| crystal | symmetry | method | volume [Å3/atom] |
|---|---|---|---|
| Zr2Cu3Ga | Fmmm | PBEsol | 15 |